Simulation summary

Rb2Te3 [Pnma], temperature: 600, bands: hse06, carriers: electrons, doping: 19 by AMSET without the carriers' screening of phonons (r²SCAN's bands fitted to HSE06's, with spin-orbit coupling) -> μ<sub>n</sub> at 600 K from AMSET 10 cm²/(V s), μ<sub>e</sub> (AMSET, 600 K, second-best axis) 5 cm²/(V s), relative contribution of polar optical phonons to electron scattering in the pure crystal at 600 K 86 %, intrinsic electron–polar-phonon scattering rate at 600 K 341.0 per ps, electron drift mobility μ computed using AMSET at a carrier density of 10¹⁹ cm⁻³ and 600 K 9 cm²/(V s), electrical conductivity σ calculated with AMSET for 10¹⁹ cm⁻³ electron doping at 600 K 15 S/cm
As<sub>3</sub>Mg<sub>2</sub>PSn<sub>2</sub> [C2] by HSE -> calculated smallest direct band-gap energy E<sub>g</sub>,dir 1.49 eV
(1 0 0)-oriented Al<sub>14</sub>O<sub>33</sub>Sr<sub>12</sub> surface [I-4] by r²SCAN+rVV10 -> surface energy γ 1.1 J/m2
(10-12)-oriented As<sub>3</sub>Ga<sub>3</sub>Ti<sub>10</sub> surface [P-62m] by r²SCAN -> surface energy γ 1.8 J/m2